First-principles data

Compound, Case, Method, Remark, Mean effective coordination number of Sn, Mean bond length of Sn [Å], Mean Bader charge of Sn [e], Mean change in the bond vectors far from the dopants [Å]
"slab model of the orthorhombic Pca21 ZrO2 (100) surface (free-standing, 6 cation layers)", "P ∥ c, bare 1×2 surface cell (51 Å²), 1 Sn_Zr in the middle of the film", r2SCAN+rVV10, not checked against measurements; the doped film is only metastable, 5.7, 2.064, 2.56, 0.03